In-site Pb (site 4 of 4) in In7As5Sb2 [#119] (1 in 14) was studied in rev-vdW-DF2 (remark: doubtful: it includes the strain energy of another functional's geometry), where its energy of substitution equals 0.93 eV.
Within HSE06, a neutral missing Sn atom (6-fold site) in SnSTe [#74] (36-atom cell) is found to have an electronic density of states near the Fermi level (within about 0.4 eV) of 0.078 states/eV per atom.